DFT results

Within HISS, a Si dangling bond (backed by three Si, a centre of the Pb family) near the interface of interface between Si4O5N2 and Si(001) (0.9 Å into the Si from interface 1, total charge +1, reaction: Si-H → bare Si + H on a nearby anion) (remark: one path at one site in one model; the same calculation in HSE06 missed its lab check) is found to have an energy of the final state relative to the neutral passivated site alone and a hole at the valence edge of Si of 1.11 eV.